First-principles data

According to DFT-r2SCAN, Dy2NiSn6 (Cmmm) has an optical absorption per unit volume of a small spherical particle in water between 400 and 700 nm of 13 μm²/μm³ and an optical absorption per unit volume of a small spherical particle in water between 700 and 1350 nm of 4.3 μm²/μm³.